Gd-doped antipolar orthorhombic Pbca Hf0.5Zr0.5O2 with 12.5% Gd on the cation sites and 3.12% charge-compensating O vacancies on the O sites (coherent with the (111) plane of the polar phase at +2% biaxial strain, in its own most stable orientation, one SQS supercell (Hf14Zr14Gd4O62)) was studied in PBEsol (remark: not checked against measurements; the polar phase is strongly distorted), where its energy relative to the polar Pca21 film equals -7.1 meV per formula unit.